We ran HSE06 ΔSCF on r2SCAN geometries on the nearest metal to an H on metal at interstitial H (charge -1) in amorphous InGaZnO4 of low density (5.53 g/cm³) (remark: not checked against measurements; a learned potential made the glass; without the cell's charged background, about 0.2 eV higher per unit of positive charge; some sites include a lasting rearrangement of the glass; most sites probably have a lower form) and found that its minimum Zn 2p core-level binding-energy shift over 15 Zn sites (relative to the Zn mean in the defect-free film) is -0.56 eV, its Zn 2p chemical shift with respect to the average Zn 2p binding energy in the defect-free film, highest of 15 sites where that atom is zinc is 0.51 eV, its Zn 2p core-level shift (CLS) from the mean Zn 2p binding energy of the defect-free film, averaged over the 8 sites with 3 O and 1 H nearest neighbours is -0.15 eV and its Zn 2p core-level shift (CLS) from the mean Zn 2p binding energy of the defect-free film, averaged over the 6 sites with 4 O and 1 H nearest neighbours is 0.05 eV.
We ran B2GP-PLYP-D3(BJ)//ωB97X-D3(BJ) on gaseous SO(OH) (name: hydroxooxosulfur) (remark: not checked against measurements) and found that its vertical ionization energy is 9.09 eV, its AIE is 8.78 eV, its EA_vert is 0.49 eV, its adiabatic EA is 0.98 eV and its vertical photodetachment energy of the anion is 1.26 eV.
When the reaction MoOF4 → MoOF3* + F* on amorphous HfO2 surface with an OH density of 6.7 nm⁻² (cell footprint 1.19 nm²) is calculated with r2SCAN+rVV10 (remark: one patch of a glass that a learned potential made; other bonds change too), the d(Mo–O) of the new bond in the product is 1.81 Å and the d(F–Hf) of the new bond in the product is 2.10 Å.
When interstitial O2 in amorphous In-Zn-O (In:Zn = 1:2) (void-adjacent site where it sits as triplet O2 in charge state 0, neither O bonded to a metal) is calculated with r2SCAN (remark: a learned potential made the glass; not checked against measurements, and a related check on crystals missed; one site in one model), the transition level ε(0/−2) measured down from the CBM is 0.45 eV, the transition level ε(0/−1) measured down from the CBM is 0.39 eV and the transition level ε(−1/−2) measured down from the CBM is 0.51 eV.
When the gas-phase dissociative ionization e⁻ + CBr2I2 → CBr2I + I⁺ + 2 e⁻ is calculated with PBE0-D3(BJ)//ωB97X-D3(BJ), the 0 K thermochemical threshold energy is 11.90 eV.
We ran B2GP-PLYP-D3(BJ)//ωB97X-D3(BJ) on the formation of the SiF2Cl⁺/F⁻ ion pair in electron collisions with free SiF3Cl molecules (remark: not checked against measurements) and found that its 0 K thermochemical threshold energy is 12.02 eV.
We ran RPBE on rescaled rev-vdW-DF2 geometries on C out-diffusion at Si-terminated PtSi(011) (axes b < a < c, 1.3 C atoms/nm², from its most stable site up to 2.37 Å deep to that on the surface) (remark: not checked against measurements; a host atom moved far off its site; the saddle leads to a state with a displaced host atom) and found that its zero-point-exclusive overall barrier height is 0.55 eV.
When Cu(acac)2 adsorbed on Al-terminated θ-CuAl2(001) precovered with 1.6 acac per nm² (1.83 nm² cell, acac: acetylacetonate) is calculated with rev-vdW-DF2 (remark: this method missed its lab check on clean surfaces; the surface itself rearranges; the layer rearranges into a higher form than its reference, and a lower one may exist; it may split as it lands), the binding energy to the surface (negative if bound) is -4.10 eV.
When a surface O atom (bonded to Si, and to Hf of the adsorbate; 0.3 Å below the adsorbate-free surface's top heavy atom) beside the adsorbed product of the step O-Hf(NEt2)3* → O-HfH(NEt2)2* + EtN=CHMe (earlier: Hf(NEt2)4 binds at O-H and loses NEt2 as HNEt2) on (101) surface of α-cristobalite SiO2 with a single-silanol density of 4.9 nm⁻² (at a coverage of 0.61/nm²) is calculated with r2SCAN ΔSCF on r2SCAN+rVV10 geometries (remark: its lab check passed, but had no case like this; the product may have lower forms), the O 1s BE (vs. E_vac of the adsorbate-free surface, one-point calibration to experiment) is 536.49 eV, the O 1s BE shift from the substrate signal is -1.49 eV, the O 1s BE shift from the substrate line (initial-state part only) is -0.81 eV and the O 1s final-state shift vs. the substrate line is -0.68 eV.
We ran PBE0-D3(BJ) on gaseous SiCl3(dmae) (dmae: 2-dimethylaminoethoxo) and found that its dipole moment is 3.63 D, its ε_HOMO is -6.72 eV, its theoretical ΔE_HOMO-LUMO is 6.37 eV, its zero-point energy (ZPE) is 397.3 kJ mol⁻¹, its standard molar entropy at 298 K is 472 J/(mol K) and its ω of the strongest IR band (harmonic) is 592 cm⁻¹.
When Rh(CH3C(CH2)CH3)Cl2* → RhCl2* + CH3C(CH2)CH3* on the Al/Rh-terminated RhAl(110) surface is calculated with optB88-vdW//rev-vdW-DF2 (remark: this method puts whole depositions too far uphill), the ΔEr (each adsorbed species calculated separately) is -0.15 eV.
When a slab model of the tetragonal Hf0.5Zr0.5O2 (101) surface (P42/nmc, free-standing, 6 cation layers) (indexed on a 3.6 × 3.6 × 5.2 Å cell, Hf and Zr in alternate planes, bare, doped with 2 La for Hf and 1 O vacancy per 45 Å² cell, dopants in the second cation layer) is calculated with one-shot HSE06 on r2SCAN+rVV10 orbitals and geometries (remark: the same calculation in r2SCAN+rVV10 missed its lab check; the doped film is only metastable; includes the doped film's leaving its phase with the dopants in the middle), the segregation energy relative to the film center (negative if favorable) is 0.094 eV per La.
We ran ωB97M-V/C-PCM//B3LYP-D4 on the rupture of the Si–N linkage of SiF3-NHSiH3, a molecular model of silicon nitride, by HF together with HCl in aqueous medium (microsolvated by 3 additional H2O, c(preassociated etchant) = 1 mol/L, associative path) (remark: this method missed its lab check; ωB97M-V's Si-N barriers are far below those from measured etch rates) and found that its Gibbs free energy barrier at 25 °C (largest rise from the reactants or any preceding minimum) is 66.7 kJ mol⁻¹ and its per-bond log10 TST rate (rate in s⁻¹) for 1 M preassociated etchant at T = 25 °C is 1.1.
When a gain peak (mostly the Si-H stretch of SiH bonded to three Si) in the infrared difference spectrum (after less before, reacting groups only, field normal to the surface, 20 cm-1 line width) of the step SiH2Cl2(g) → SiH2Cl* + Cl* (at two bonded surface atoms (bare Ge and bare Ge)) on otherwise H-passivated (110) surface of Si (cell covering 1.3 square nanometres) is calculated with r2SCAN+rVV10 (remark: the product may have lower forms), the ν̃_harm is 2180 cm⁻¹.
We ran harmonic transition-state theory on rev-vdW-DF2 on the reaction IrCl(CO)3* + Al* → Ir(CO)3* + AlCl* on Ir(111) (remark: this method missed its lab check on barriers) and found that its log10 of the forward rate constant in site⁻¹ s⁻¹ at 200 °C and unit coverages is 11.6, its log10 of the forward rate constant in site⁻¹ s⁻¹ at 300 °C and unit coverages is 11.8, its log10 of the forward rate constant in site⁻¹ s⁻¹ at 400 °C and unit coverages is 12.0 and its lg(k_rev/s⁻¹) at 300 °C, site-normalised, unit coverages is 0.5.
We ran a collision-limit estimate on r2SCAN-D4//PBE0-D3(BJ) on the gas-phase reaction InH3(NMe3) → InH3 + NMe3 (remark: not checked against measurements) and found that its log10 k∞ (s⁻¹), upper bound, 200 °C is 7.1, its log10 k∞ (s⁻¹), upper bound, 300 °C is 8.8 and its log10 k∞ (s⁻¹), upper bound, 400 °C is 10.0.
When the gas-phase dissociative ionization e⁻ + BH(OtBu) → B(OtBu) + H⁺ + 2 e⁻ is calculated with CCSD(T)//ωB97X-D3(BJ) (remark: not checked against measurements), the 0 K thermochemical threshold energy is 15.84 eV.
When a Cl atom (bonded to 3 Ru of the surface; one of 2 alike) of reacted WCl5 (split into Cl3W (on Ru) and 2 × Cl (on Ru)) on pristine Ru(0001) (at a coverage of 0.99/nm²) is calculated with r2SCAN ΔSCF on r2SCAN+rVV10 geometries (remark: its lab check passed, but had no case like this; other products may be lower), the Fermi-referenced Cl 2p3/2 XPS binding energy calibrated to a single measured peak is 198.78 eV.
When the initial uptake of HfCl4 after the inhibitor acetylacetone (enol) (100 Pa; a full layer wherever it stays) on clean copper (111) versus OH-terminated amorphous SiO2 (4.1 OH/nm²) (at 10 Pa precursor) is calculated with transition-state theory on r2SCAN+rVV10 (no better than guessing on published processes) (remark: this method missed its lab check on sticking probabilities; first steps on ideal surfaces, not a film's selectivity; one patch of a glass that a learned potential made; the slab has a lower form; this approach missed its lab check on selectivity; uptake on Cu(111) may be too high), the log10 of the ratio of the uptake rate on Cu(111) to that on SiO2 at 150 °C is 0.0, the log10 of the ratio of the uptake rate on Cu(111) to that on SiO2 at 250 °C is 0.0 and the log10 of the ratio of the uptake rate on Cu(111) to that on SiO2 at 350 °C is 0.0.
We ran r2SCAN-D4//ωB97X-D3(BJ) on the gas-phase dissociative ionization e⁻ + Ru(CO)4(NH3) → Ru(CO)4⁺ + NH3 + 2 e⁻ (remark: not checked against measurements) and found that its 0 K thermochemical threshold energy is 8.68 eV.
When an extra Rb atom in hydrogenated amorphous silicon nitride (SiN:H) with 20% H (charge +1, mean over cells) is calculated with r2SCAN (remark: not checked against measurements; the glass is a bond-switching model; the guest binds to a flaw of the glass in some cells; a lower path may be missing), the migration barrier over 10 Å from the lowest-energy site is 2.67 eV.
We ran ωB97M-V//ωB97X-D3(BJ) on gaseous Ni(EtCp)H (name: (ethylcyclopentadienyl)hydridonickel) (remark: the singlet is spin-contaminated, so the true gap is probably about twice this) and found that its ΔE(triplet → singlet) excluding zero-point energy is 0.41 eV.
We ran CCSD(T)//ωB97X-D3(BJ) on Ni⁻ formation from gaseous Ni(NH3) by electron attachment with loss of neutral NH3 (remark: not checked against measurements; a ground state's spin is unsure) and found that its 0 K thermochemical threshold energy is -0.38 eV.
We ran B2GP-PLYP-D3(BJ)//ωB97X-D3(BJ) on the gas-phase dissociative ionization e⁻ + Si(CH2Ph)F3 → SiF3⁺ + CH2Ph + 2 e⁻ (remark: not checked against measurements; spin-contaminated) and found that its 0 K thermochemical threshold energy is 12.95 eV.
When a C atom (bonded to 3 H and O) of intact adsorbed SiMe3(OMe) on bare NiAl(110) (coverage 1.08 per nm²) is calculated with r2SCAN ΔSCF on r2SCAN+rVV10 geometries (remark: not checked against measurements; the hole is probably overscreened in this small cell), the core-level C 1s binding-energy shift (relative to C bonded to 3 H and O in gaseous SiMe3(OMe), after adding the adsorbate-free surface's work function) is -0.79 eV and the final-state (screening) part of the C 1s shift (relative to C bonded to 3 H and O in gaseous SiMe3(OMe), after adding the adsorbate-free surface's work function) is -2.35 eV.
When an isolated neutral Rb–Nb atom pair (lowest-energy electronic solution found, vs. two non-interacting atoms) is calculated with scalar-relativistic r2SCAN (remark: not checked against measurements), the E_int at R = 0.7 Å is 748.0 eV, the E_int at R = 0.8 Å is 473.3 eV, the E_int at R = 0.9 Å is 307.0 eV, the E_int at R = 1 Å is 201.1 eV, the E_int at R = 1.1 Å is 133.7 eV and the E_int at R = 1.2 Å is 89.44 eV.
When polar orthorhombic (Pca21) HfO2 with Si on 6.25% of the cation sites (clamped to the polar phase's (001) plane at +1% biaxial strain, in its own lowest orientation, one quasi-random Hf30Si2O64 cell) is calculated with r2SCAN+rVV10 (remark: not checked against measurements), the shortest pseudocubic lattice parameter is 4.964 Å, the intermediate edge length of the pseudocubic cell is 5.037 Å and the longest pseudocubic lattice constant is 5.323 Å.
We ran rev-vdW-DF2//r2SCAN+rVV10 on the reaction WF6 → WF5* + F* at a full inhibitor layer of acetylacetone (enol) (bound by Hacac → C5H7O2* + ½ H2; 3.4 per nm²) on bare TiN(100) surface (cell footprint 1.78 nm²) (remark: not checked against measurements; its electronic state is in doubt; the adsorbed precursor is ionized, so this holds only at about one per cell) and found that its surface reaction barrier starting from the adsorbed state is 2.46 eV.
When CH3CH(CH3)NCCHNC(C)CH3/CoAl(110) with mixed Al/Co termination is calculated with RPBE//rev-vdW-DF2 (remark: the same calculation in rev-vdW-DF2 missed its lab check), the E_form (ref. CH4(g), NH3(g), H2(g)) is 10.52 eV.
We ran optB88-vdW//r2SCAN+rVV10 on the reaction Si3H8 → SiH(SiH3)2* + H* on amorphous Al2O3 surface with an OH density of 7.2 nm⁻² (cell footprint 1.11 nm²) (remark: r2SCAN+rVV10 missed its lab check on barriers; a higher saddle may lie on the way; includes a surface proton's move; one patch of a glass that a learned potential made; the slab has a lower form) and found that its surface reaction barrier starting from the adsorbed state is 1.57 eV.
We ran RPBE//r2SCAN+rVV10 on the reaction Cl* + H* → HCl(g) (recombinative desorption) at an atom of a step's edge and the lower terrace's nearest (C-Cl and Si-H) on otherwise H-covered 4H-SiC(0001) with bilayer steps (2.62 nm² cell) (remark: r2SCAN+rVV10 missed its lab check on barriers) and found that its activation barrier is 2.16 eV, its reverse barrier relative to an intermediate state is 0.28 eV and its overall reaction barrier, maximum energy rise from any state to a subsequent state, including product desorption is 2.16 eV.
When TiBr4 on a free-standing MoS2 monolayer (adsorbed as the whole molecule, 0.72 per square nanometre) is calculated with r2SCAN+rVV10, the E_def(surface) is 0.00 eV, the E(adsorbate in adsorbed geometry) − E(relaxed free adsorbate) is 0.00 eV, the interaction energy between the distorted adsorbate and distorted surface is -0.47 eV, the nonlocal correlation contribution to the adsorption energy (dispersion) is -0.37 eV, the adsorption-induced change in zero-point energy is 0.01 eV and the maximum adsorbate vibrational wavenumber (harmonic approximation) is 394 cm⁻¹.